LDA+U run on Li4V2MoWO8 (P-1) (remark: doubtful: it includes the strain energy of another functional's geometry) finished: enthalpy of mixing ΔH_mix from the C2/m end members Li2VMoO4 and Li2VWO4 = -2.488 meV per atom